Simulation summary

Within DFT (r2SCAN), an O interstitial defect (O_i) in Ag (Fm-3m) (O at its preferred site, with 6 Ag in its coordination shell) is found to have a d_min(O-Ag) of 2.25 Å and a distance between the O atom and the closest Ag site of the perfect lattice of 2.05 Å.